{"compound": "underdense amorphous InGaZnO4 of density 5.24 g/cm³", "system": "O atom (bonded to 2 In and 1 Zn; to 3 In and 1 Zn without the defect; 2.47 Å from the defect) at an O vacancy holding two H (charge +2; as one H on metal and a hydroxyl; the missing O was bonded to 2 In and 2 Zn; nearest metals In at 2.0 Å, In at 2.2 Å, Zn at 2.2 Å, Zn at 2.3 Å and Ga at 3.4 Å)", "method": "DFT (r2SCAN)", "remark": "such values missed their lab check; a learned potential made the glass", "¹⁷O NMR quadrupolar coupling parameter C_Q [MHz]": 2.62, "electric field gradient asymmetry parameter": 0.44}